PET-OMAD-S (machine-learned potential) gives Al4BiAsSb2 in No. 160 an atomic volume of 28.1 A^3/atom. MACE-MPA-0 (machine-learned potential) gives V2CrFe in No. 5 an atomic volume of 12.3 A^3/atom. PET-OMat-S (machine-learned potential) gives Pb2CdSSe2 in No. 164 an elastic stiffness c44 of 23.76 GPa, a Poisson's ratio (Voigt–Reuss–Hill average) of 0.332, a longitudinal sound velocity vl (polycrystalline) of 3.251 km/s, a polycrystalline transverse sound velocity of 1.629 km/s and a Debye temperature derived from elastic moduli of 181.7 K. r2SCAN+rVV10 gives GeBi4Te7 in No. 164 (+3% shear strain between [1-100] and [0001]) an energy difference ΔE with respect to the unstrained lattice of 2.319 meV/atom and a σ_shear of 0.760 GPa.